First-principles data

At the r2SCAN level, the (001) surface plane of cesium thallium niobium telluride CsTl2NbTe4 (No. 121) (13.5 Å film) shows a theoretical band gap of 1.91 eV.
According to GAM, a (101)-oriented Zr2N2O surface (No. 139) (11.3 Å film) has a theoretical band gap of 2.04 eV.
At the HSE06 level, a (010)-oriented intermetallic HfNb2Sn surface (No. 11) (3.6 Å film) shows a theoretical band gap of 0.00 eV.
At the r2SCAN level, the (010) surface of GaAl2As2Sb (Imm2) (6.2 Å film) shows a theoretical band gap of 0.21 eV.
According to HISS, a (100)-oriented film of intermetallic Mg2Ag2In (about 8 Å thick (on the ordered crystal's own axes), with Cu for the outermost Ag) has a theoretical band gap of 0.00 eV.
At the r2SCAN level, intermetallic Nb5WMo4 (No. 123) shows a theoretical band gap of 0.00 eV.
At the r2SCAN level, a (100)-oriented film of Y2Ge3N4O3 (about 8 Å thick (on the ordered crystal's own axes), with Sb for the outermost N) shows a theoretical band gap of 0.26 eV.
At the HSE06+D3 level, HfTiSnS6 (Cm) (remark: doubtful: the k-points may have missed a band edge, or a crossing of bands) shows a theoretical band gap of 1.53 eV.
According to HSE12, a (010)-oriented LiC2HO2 surface (No. 2) (4.7 Å film) has a theoretical band gap of 4.97 eV.
According to SCAN+rVV10, the (110) surface plane of magnesium boron nitride (Mg3BN3) (No. 123) (4.4 Å film) has a theoretical band gap of 1.34 eV.
According to PBEsol, a (010)-oriented La6SbBi5 surface (No. 12) (13.9 Å film) has a theoretical band gap of 0.00 eV.
At the HSE06 level, a (100)-oriented intermetallic PtAg2 surface (No. 10) (13.9 Å film) shows a theoretical band gap of 0.00 eV.